DFT results

MoO2I2 on CH3-precovered Mo(110) (7.1 CH3/nm²) (simulation cell of 1.12 nm² in the surface plane) was studied in rev-vdW-DF2 (remark: this method missed its lab check on clean surfaces), where its energy of adsorption (negative = exothermic) equals -3.32 eV.

Within RPBE//rev-vdW-DF2, CF2C(OH)CHC(CF3)OH on Al/Cu-terminated η2-CuAl(001) (axis setting b < c < a) (remark: the same calculation in rev-vdW-DF2 missed its lab check) is found to have an energy of adsorption (negative = exothermic) of -0.80 eV and a ΔEf [H2O(g)/CH4(g)/HF(g)/H2(g) reference] of 10.80 eV.

Within r2SCAN+rVV10, CO adsorbed on fluorinated hexagonal La2O3(0001) with 15.0 F per nm² (0.83 intact molecules per nm²) (remark: not checked against measurements; one of several forms of this termination; the surface is metastable, as it has a lower form) is found to have an adsorption energy, defined as E(adsorbate/surface) − E(surface) − E(free adsorbate) of -0.34 eV.

Within RPBE//rev-vdW-DF2, the cyclic fragment cyclo[CH(SiCl3)CHCHCHCH] adsorbed at the Mo/Si-terminated (110) facet of tetragonal MoSi2 (remark: the same calculation in rev-vdW-DF2 missed its lab check; some starts fell apart, so it may be short-lived) is found to have an energy of adsorption (negative = exothermic) of -0.31 eV and a ΔEf [HCl(g)/SiH4(g)/CH4(g)/H2(g) reference] of 4.21 eV.

Within ωB97M-V//r2SCAN+rVV10, N2H4 adsorbed on fluorinated rutile SnO2(110), with 4.7 terminal F and 4.7 bridging F per nm² (coverage 0.78 per nm², intact) (remark: not checked against measurements; depends on the slab's thickness) is found to have an adsorption energy, defined as E(adsorbate/surface) − E(surface) − E(free adsorbate) of -1.41 eV.

Within RPBE//rev-vdW-DF2, (CH3)3CNH2 on PF3-precovered Ir(111) (2.9 PF3/nm²) (simulation cell of 1.03 nm² in the surface plane) (remark: the same calculation in rev-vdW-DF2 missed its lab check on clean surfaces) is found to have an energy of adsorption (negative = exothermic) of -0.33 eV and a change in adsorption energy relative to the clean surface (positive = weaker binding) of 0.10 eV.

Within rev-vdW-DF2, Al(CH3CH(CH2)CH3)3 adsorbed on Al/Ni-terminated NiAl(110) precovered with 1.8 CH2CHCH2 per nm² (simulation cell of 1.64 nm² in the surface plane) (remark: this method missed its lab check on clean surfaces) is found to have an energy of adsorption (negative = exothermic) of -1.39 eV.

Within RPBE//rev-vdW-DF2, C2H6 adsorbed on Al-terminated D023-ZrAl3(110) (remark: the same calculation in rev-vdW-DF2 missed its lab check) is found to have an energy of adsorption (negative = exothermic) of 0.08 eV and an E_f (vs. CH4(g), H2(g)) of 0.90 eV.